## Ba2InSbTe5 (Cmc21, orthorhombic)
r2SCAN+rVV10 results
electron occupation of the 5p subshell per barium atom: 6.0
occupied Ba 5p band centre relative to the VBM: -13.17 eV
electron occupation of the 5s subshell per indium atom: 1.1
occupied In 5s band centre relative to the VBM: -5.96 eV
electron occupation of the 5p subshell per indium atom: 1.8
electron occupation of the 5s subshell per antimony atom: 1.9

## ErCo2Si2 (I4/mmm, tetragonal)
DFT (r2SCAN) results
product of resistivity and electron mean free path along the least favourable axis: 18.5 ×10⁻¹⁶ Ω m²

## CrVO3 (R-3, rhombohedral)
r2SCAN+U results
effective mass of holes in the a–b plane: 14 m_0

## LaIrGa (Pnma)
DFT (r2SCAN) results
bulk modulus B0: 110 GPa

## Rb3YNb2O8 (P-3m1, trigonal)
hybrid DFT (HSE06) results
computed band gap Eg: 5.94 eV

## BaNi(SeO3)2 (C2/c, monoclinic)
r2SCAN+U results
average Bader charge of Ba: 1.70 e
average Bader charge of Ni: 1.30 e
average Bader charge of Se: 2.04 e
average Bader charge of O: -1.18 e

## LaCuAgIn (F-43m, cubic)
DFT (r2SCAN) results
C11: 112 GPa
C12: 57.0 GPa
C44: 13.7 GPa

## FePdPtCu (I-4m2)
DFT (r2SCAN) results
net spin moment: 1.00 μ_B/atom

## Co8Pd (I4/mmm)
DFT (r2SCAN) results
shear modulus: 96.4 GPa
elastic modulus: 249 GPa
ν: 0.29
mass per unit volume: 9.38 g/cm³
K: 199 GPa
universal anisotropic index: 1.2

## Ta2WSi6 (C222, orthorhombic)
DFT (r2SCAN) results
DOS at EF: 0.25 per eV per atom

## K3(HF)2(HSO4)(SO4) (C2, monoclinic)
hybrid DFT (HSE06) results
computed band gap Eg: 7.55 eV

## Ti2RuCu (P4/mmm)
DFT (r2SCAN) results
wavelength of the reflectance dip: 480 nm
reflectance at the local minimum of the reflection spectrum: 45 %

## WCr4Ir (F-43m, cubic)
DFT (r2SCAN) results
E_f: 0.16 eV per atom

## GdMnGe2O7 (Cmme)
r2SCAN+U results
dE_g/dP: 38.8 meV/GPa
computed volume deformation potential of the band gap aV: -5.70 eV
computed rate of change of the minimum vertical gap with the natural logarithm of volume: -6.31 eV
fractional change in magnetic moment per fractional change in volume: 0.09
K: 147 GPa

## Ta4Cr3Fe (Pmmm, orthorhombic)
r2SCAN + SOC results
orbital contribution to the Fe magnetic moment with spins oriented along the c axis: 0.006 Bohr magnetons
Fe orbital moment for magnetization along the b axis: 0.011 Bohr magnetons

## LaAgTa2O7 (I-4m2)
DFT (r2SCAN) results
volume per atom: 14.8 Å³ per atom